DFT results

B substituting for C in Nb2GaC MAX phase in P63/mmc (1 in 8) was studied in PET-MAD-S 1.6 (machine-learned potential), where its substitution energy equals 0.28 eV. Within PBEsol, a (11-20) slab of HfSiC2 in R3m, #160 (t_film = 8.2 Å) is found to have an ionization energy of 3.84 eV.